HSE06+D3 predicts that a sheet of Sc2Se3 in R-3m (1 layer) has an average nearest-neighbor distance ⟨dNN⟩ of 2.648 Å, a thickness d from the bottommost to the topmost atom of 6.231 Å and a lattice parameter a of 3.860 Å.
PBEsol predicts that the (11-20) surface of YIr2O6 in P-31m (7.8 Å film) (remark: not the ground state; doubtful) has a WF of 5.36 eV.
r2SCAN gives the (110) surface of Y5Pd4Ga in P4/mmm (9.8 Å film) a WF of 3.29 eV.
r²SCAN+rVV10 predicts that Be2Ge2P3Sb in C2, no. 5 has a calculated band gap of 0.60 eV.
AM05 predicts that Mg3HfZr2Ni3 intermetallic in Amm2, no. 38 (remark: doubtful: it includes the strain energy of another functional's geometry) has a formation energy referenced to the P-62m phases of MgZrNi and MgHfNi of -0.058 meV per atom.
AM05 predicts that the CaAlSiH(11-20) surface in P3m1, no. 156 (4.1 Å thick) has a specific surface energy of 1.03 J/m^2.
r2SCAN predicts that Si6C in I-4m2, no. 119 has a lattice parameter a of 3.631 Å and a lattice parameter c of 35.92 Å.
PBEsol gives the (100) surface of LiCaAs in P4/nmm (10.5 Å film) a specific surface energy of 0.97 J/m^2.
r²SCAN-L predicts that a neutral Au vacancy in Mg8AuAl2 in Immm (44-atom cell) has a DOS within ~0.4 eV of EF of 0.360 states/eV per atom.
r²SCAN+SOC gives the (100) surface of NbSn2 intermetallic in I4/mmm, no. 139 (7.3 Å thick) a DOS within ~0.2 eV of EF of 0.528 states/eV per atom.
N12 gives the (100) surface of Sc4RuCo intermetallic in I422, no. 97 (15.6 Å thick) a WF of 2.24 eV.
LDA predicts that ordered In0.5Al0.5S in C2/m, no. 12 has a DOS within ~0.4 eV of EF of 0.073 states/eV per atom.
HSE06 predicts that a neutral Nb-on-Pt antisite (next to 3 Nb and 9 Pt) in NbPt7 in C2/m (32-atom cell) has a DOS within ~0.4 eV of EF of 0.514 states/eV per atom.
PBEsol gives the (10-10) surface of scandium rhodium aluminum silicide Sc3RhAl3Si2 in P-62m, no. 189 (17.1 Å thick) a WF of 3.49 eV.
PBEsol gives Hf2RuAl3 intermetallic in R-3m, no. 166 a DOS within ~0.4 eV of EF of 0.762 states/eV per atom.
PET-OMat-S (machine-learned potential) predicts that Y substituting for La (next to 4 Ag and 8 Si) in La2AgSi3 in Fmmm (1 in 8) has a ΔE_sub of 0.25 eV.
PET-OMAD-S (machine-learned potential) predicts that ordered InP0.6Sb0.4 in C2, no. 5 has a volume of 28.7 Å3/atom.
r2SCAN predicts that Ca2In4O7N in Cm (close pair) (remark: doubtful: it includes the strain energy of another functional's geometry) has a defect pairing energy (negative when pairing is favourable) of -0.982 eV.
r²SCAN+D3(BJ)-ATM gives MgCu2 in P63/mmc an E_form of -0.12 eV/atom. Measurements on MgCu2 (C15, Fd-3m) find a formation enthalpy of -35 kJ/mol.
MACE-MPA-0 (machine-learned potential) predicts that Zn10S2TeSe7 in P1, no. 1 (far configuration) (remark: doubtful: the cell, or its vacuum, may be too small for this result) has a defect pairing energy (negative when pairing is favourable) of -0.052 eV.
r2SCAN predicts that the yttrium iridium rhodium boride Y2Ir4RhB4 in Fmmm, no. 69 has a lattice parameter a of 5.486 Å, a cell parameter along the b axis of 9.682 Å and a lattice parameter c of 11.35 Å.
HSE06 predicts that a neutral vacant sulfur site (Va_S) (next to 3 Mo) in NbMo3S3Se5 in Cm, no. 8 (vs. pure elements, 24 atoms/cell) (remark: doubtful: it includes the strain energy of another functional's geometry) has a defect formation energy of 3.40 eV.
HISS gives the (11-20) surface of Fe3Co2Ni intermetallic in P3m1, no. 156 (4.9 Å thick) (remark: not the ground state) a magnetic moment of 2.37 Bohr magnetons per atom.
HSE06 predicts that La8Zn in I4/mmm has a DOS within ~0.2 eV of EF of 1.156 states/eV per atom.